DFT results

Task: estimate the r²SCAN result for As6H4Mg7O24 (space group P-1, no. 2).
Answer: electron density-of-states effective mass 0.45 m_0, effective density of states in the conduction band at 300 K 7.6e+18 cm⁻³, energy difference between the first and second conduction bands 1.68 eV, valence-band hole effective mass 4.5 m_0, effective hole mass for density of states calculations 6.4 m_0 and effective density of states at the valence band edge at 300 K 4.1e+20 cm⁻³

Task: estimate the r²SCAN result for gold-197 Mössbauer spectra of AuInPdPt (space group F-43m, no. 216).
Answer: quadrupolar splitting for Au 0.00 mm/s

Q: What does r2SCAN+rVV10 give for Cl8PuSrTl2 (space group P2/m, no. 10)?
A: The electron density-of-states effective mass is 10 m_0, the effective density of states in the conduction band at 300 K is 8.3e+20 cm⁻³, the spacing of the two lowest conduction bands in the spin channel of the CBM is 0.00 eV, the valence-band hole effective mass is 1.1 m_0, the effective hole mass for density of states calculations is 1.1 m_0 and the effective density of states at the valence band edge at 300 K is 2.9e+19 cm⁻³.

Q: What does r²SCAN give for CoFeSb2Ti2 (space group R3m, no. 160)?
A: The calculated band gap in the presence of spin-orbit coupling is 0.00 eV.